First-principles data

Sn3Si4 (Cm, no. 8) / r2SCAN / a-axis length 7.212 Å / b-axis length 4.164 Å / unit-cell parameter c 24.38 Å
Hf6Ni16Ge7 (Fm-3m), As substituting for Ge (site 2 of 2), 1 in 7 / PBEsol / a-axis length 11.46 Å / average distance from the dopant site to its 8 nearest neighbors 2.336 Å / volume change per atom -0.031 %
BiSbTe3 (R3m, no. 160), ultrathin sheet, 1 layer / PBE+D3(BJ) / E_vac − E_VBM 5.09 eV
Ni3Sn (P63/mmc, no. 194), neutral Ni vacancy, 24-atom cell / PBE / mean outward displacement of first-shell atoms from the defect site -0.015 Å / largest atomic shift in the host crystal 0.079 Å
IrCo3GeSi3 (R3, no. 146) / MS2 / calculated gap between the highest occupied and lowest unoccupied levels 0.000 eV
indium monosulfide (InS) (R3m, no. 160), Bi incorporated on the S sublattice (site 2 of 2), 1 in 14 / PBE+D3(BJ) / a-axis length 3.942 Å / unit-cell parameter c 24.10 Å / average distance from the dopant site to its 3 nearest neighbors 2.838 Å / volume change per atom 3.246 %
TiNbCo4 (F-43m, no. 216), neutral Ti vacancy, 24-atom cell / PBEsol / average DOS within approximately ±0.4 eV of the Fermi level 1.410 states/eV per atom / spin polarisation in the vicinity of the Fermi level -6.31 %
Mg2Zn2SnSiO8 (Imm2, no. 44) / r2SCAN / Zn–neighbour distance averaged over the 6 closest atoms 2.110 Å
Ni2Cu3 (001) (C2/m, no. 12), 3.9 Å film / LDA / average DOS within approximately ±0.2 eV of the Fermi level 1.926 states/eV per atom
Na3As2PH18 (P-3m1, no. 164) / PET-OMat-S (machine-learned potential) / V/N 9.5 Å3/atom
BiS2 (C2/m) / PW91 / V/N 25.6 Å3/atom
RuRhAl2 (P4/mmm), (110) surface, 8.5 Å film / SevenNet-0 (machine-learned potential) / specific surface energy 2.11 J/m²
GeSiO4 (P21/c, no. 14), Bi incorporated on the Ge sublattice, 1 in 8 / PBE / calculated largest spacing between adjacent energy levels near the Fermi level 1.290 eV / calculated gap between the highest occupied and lowest unoccupied levels 0.039 eV
HfTi4N5 (R-3m, no. 166), P incorporated on the N sublattice (site 2 of 3), 1 in 20 / r2SCAN / average DOS within approximately ±0.4 eV of the Fermi level 0.393 states/eV per atom
WHfS4 (Pmma) / LDA / average DOS within approximately ±0.4 eV of the Fermi level 0.497 states/eV per atom
PbSrNb2O6 (Cmmm, no. 65), P incorporated on the O sublattice (2-fold site), 1 in 18 / r²SCAN+rVV10 (remark: doubtful: it includes the strain energy of another functional's geometry) / substitution energy E_sub 4.15 eV
3R-molybdenum diselenide, ultrathin sheet, 1 layer / rev-vdW-DF2 (remark: doubtful) / me* 0.55 mₑ
tin(II) telluride (SnTe) (I4/mmm, no. 139), In incorporated on the Sn sublattice, under +1% of biaxial strain in the (001) plane, 1 in 16 / PBE / calculated gap between the highest occupied and lowest unoccupied levels 0.000 eV
kyanite (Al2SiO5), Mg incorporated on the Al sublattice (site 2 of 4), 1 in 8 / PBE+D4 (remark: doubtful: the moment doesn't fit the electron count, so bands are partly filled on this k-mesh) / calculated largest spacing between adjacent energy levels near the Fermi level 5.721 eV / calculated gap between the highest occupied and lowest unoccupied levels 0.000 eV; vs experimental value: undoped Al2SiO5 (kyanite, P-1): band gap = 9.4 eV (300 K, normal-incidence specular reflectance)
As3SbSe3Te3, ultrathin sheet / revPBE / directionally averaged hole effective mass (harmonic mean) 0.312 mₑ
Mg3SSe2 (P3m1, no. 156) / r2SCAN / formation enthalpy -1.52 eV/atom
cobalt (Co) (Fd-3m, no. 227), (001) surface plane, 6.0 Å film / PBE / total magnetic moment per atom 1.79 μB/atom
TaNbO5 (P21/m), (010) surface, 3.8 Å film / PBEsol / electron affinity χ 4.04 eV
LaIn3 (111) (Pm-3m, no. 221), 8.1 Å film / PBE (remark: doubtful: it includes the strain energy of another functional's geometry) / specific surface energy 0.74 J/m²
Sb4SeTe5 (Cm, no. 8) / PBEsol / shortest interatomic distance 2.788 Å
Li4Ag2InBi (11-20) (R3m, no. 160), 7.0 Å film / PBEsol / mean distance to the closest neighbouring atom 2.701 Å / film thickness measured between the outermost atomic centers 5.138 Å / shortest interatomic distance 2.616 Å
Fe3Pd (Cmmm, no. 65) / PBE / calculated bandgap energy 0.00 eV
coloradoite (mercuric telluride), (110) surface plane, 9.2 Å film / PW91 / electron affinity χ 4.15 eV; vs experimental value: HgTe (F-43m): electron affinity = 5.5 eV
NaCu3TiSe4 (P-43m, no. 215), Mg incorporated on the Na sublattice, 1 in 4 / PBE / a-axis length 5.893 Å / average distance from the dopant site to its 4 nearest neighbors 2.599 Å / volume change per atom -1.208 %
sodium tetrafluoroaurate (NaAuF4) (I4/mcm, no. 140), Sn incorporated on the Au sublattice, 1 in 4 / mBJ / M_tot per cell 1 Bohr magnetons / maximum local spin moment 0.631 Bohr magnetons
wurtzite InN (P63mc), (11-20) surface, 7.1 Å film / PBEsol / calculated bandgap energy 0.54 eV; vs experimental value: bulk InN (wurtzite, P63mc): band gap = 0.7 eV (298 K, approximate)
PdNiIn3 (11-20) (P3m1, no. 156), 8.9 Å film / r2SCAN / electron work function 4.40 eV